Au on Si's site next to Sb on Si's site in diamond cubic Si [Fd-3m] (charge -1, spin 1/2, about Cs symmetry, nucleus: Sb with 3 Si at 2.53 Å and 1 Au at 2.64 Å, part of the defect, 2.64 Å from the atom with the most spin) was studied in HSE06 hybrid DFT (remark: the isotropic part lacks core polarization), where its isotropic part of the ¹²¹Sb hyperfine tensor equals -92.9 MHz and its anisotropic ¹²¹Sb hyperfine constant b (A∥ = a + 2b) equals -1.58 MHz.